* monoclinic Bi2FeHfO6 in P21/c, Sn atom occupying a Bi lattice site, 1 out of 8: revPBE0 net spin moment of the cell 17 μB, largest spin moment on one atom 4.206 μB